With LAK ΔSCF on r2SCAN geometries, we obtain for a Ga atom (with a share of the trapped electrons; neighbours O at 1.86, 1.89 and 1.97 Å; nearest metal Zn at 2.49 Å; 1.37 Å from the defect) at an O vacancy (charge 0; the missing O was bonded to 1 In, 1 Ga and 1 Zn; nearest metals Ga at 1.4 Å, Zn at 1.8 Å, In at 2.2 Å, Zn at 3.0 Å and In at 3.5 Å) in low-density amorphous structure of InGaZnO4 at 5.24 grams per cubic centimetre (remark: not checked against measurements; a learned potential made the glass) a core-level Ga 2p binding-energy shift (relative to its element's mean in the defect-free film) of -0.61 eV. With r2SCAN+rVV10, we obtain for a single Mo adatom on Ru(0001) with W in a quarter of its top layer (remark: not checked against measurements; the added element's arrangement is assumed) a hopping diffusion barrier in the easiest direction of 0.922 eV. Calculations on the reaction [C6H5N]H* + MoOF4 → [C6H5N]MoOF3* + HF at a full inhibitor layer of aniline (bound by aniline → C6H6N* + ½ H2; 2.6 per nm²) on Mo(110) (clean surface) (A = 1.54 nm², P = 10 Pa) with transition-state theory on rev-vdW-DF2//r2SCAN+rVV10 (remark: not checked against measurements; each molecule is taken to wait as the bound ion; with estimated vibrations) yield a log10 of the reverse rate constant in s⁻¹ (400 °C) of 3.5, a Arrhenius activation energy of desorption of the gaseous product (400 °C) of 0.49 eV, a log10 of the rate constant of desorption of the gaseous product in s⁻¹ (400 °C) of 11.8 and a log10 of the reaction probability per collision (400 °C) of -8.3. Calculations on the reaction C5HF6O2* + H2 → Hhfac + H* at a full inhibitor layer of hexafluoroacetylacetone (enol) (bound by Hhfac + OH* → C5HO2F6* + H2O; 2.7 per nm²) on amorphous Al2O3 with 7.2 OH per nm² (1.11 nm² cell, gas at 10 Pa) with transition-state theory on r2SCAN+rVV10 (remark: this method missed its lab check on layers' densities and losses; one patch of a glass that a learned potential made; the loss may only thin the layer; the slab has a lower form) yield a log10 of the net rate per site in s⁻¹, ignoring competing reactions (150 °C) of -20.1, a log10 of the net rate per site in s⁻¹, ignoring competing reactions (250 °C) of -15.0, a log10 of the net rate per site in s⁻¹, ignoring competing reactions (350 °C) of -11.9 and a log10 of the net rate per site in s⁻¹, ignoring competing reactions (450 °C) of -9.9. With DFT-PBEsol, we obtain for Al on Sc's site paired with one Sc vacancy in ScAl (space group Pm-3m) (remark: the same calculation in r2SCAN missed its lab check on diffusion in compounds) an effective formation energy (stoichiometric crystal at 300 °C) of 1.53 eV. With scalar-relativistic r2SCAN, we obtain for an isolated system of one neutral lithium atom and one neutral vanadium atom (lowest-lying electronic state obtained) a highest occupied orbital energy (2.2 Å apart) of -3.35 eV. With rev-vdW-DF2, we obtain for the reaction step from Al(CH3)2* and WF6* to Al(CH3)2F* and WF5* on the W(110) facet (remark: this method missed its lab check; an adsorbed state has a lower form, perhaps behind a barrier; only an estimate, as no saddle converged; the top lies below the separated reactants or products) an activation barrier from the separately adsorbed reactants of -0.12 eV. With DD-PBE0 on HSE06 geometries, we obtain for a Zn–O defect pair (Zn_Si–O_i) in Si (charge -1, spin 1/2, about Cs symmetry, nucleus: Si with 3 Si at 2.33 to 2.36 Å and 1 Zn at 2.36 Å, 3.46 Å from the atom with the most spin) (remark: the isotropic part lacks core polarization) an isotropic ²⁹Si hyperfine coupling a of -110 MHz and an axial ²⁹Si hyperfine coupling b (A∥ = a + 2b) of -16.0 MHz. Calculations on the gas-phase reaction CrO2(NEtMe)2 → CrO2(NEtMe) + NEtMe with a collision-limit estimate on ωB97M-V//PBE0-D3(BJ) (remark: not checked against measurements; unsure, as CCSD(T) disagrees) yield a log10 of an upper bound on the high-pressure rate constant in s⁻¹ (200 °C) of -2.2, a log10 of an upper bound on the high-pressure rate constant in s⁻¹ (300 °C) of 1.7 and a log10 of an upper bound on the high-pressure rate constant in s⁻¹ (400 °C) of 4.5. Calculations on one H2O molecule in a-Ta2O5 (lowest-energy site in one cell, centered 2.45 Å from the nearest atom of the pristine glass, shortest contact H–O 1.88 Å) with rev-vdW-DF2 on r2SCAN+rVV10 geometries (remark: not checked against measurements; a learned potential made the glass; for the intact gas, which may also react with the glass) yield a solution energy (from the free gas, negative if bound) of -0.75 eV. With PBEsol at r2SCAN's lattice, we obtain for C on O's site next to interstitial H in beta-Ga2O3 (space group C2/m) (charge -1, at a 3-fold site of O, Cs symmetry, local vibrational mode: the highest of 4, mainly a stretch of C-H) a harmonic wavenumber of 3069 cm-1. Calculations on W on Hf's site in a stack of orthorhombic Hf0.5Zr0.5O2 between W(001) electrodes (1.7 Å from the outermost electrode plane at interface 1, site bonded to 6 O, 7.5×10¹³ cm⁻²) with LAK (remark: one site in one model; the defect moves or rebonds away from this site; includes another atom's leaving its site; another form of the defect shifts it differently; only its sign was checked against measurements) yield a shift of the electron barrier (positive if the effective work function rises) of 0.28 eV.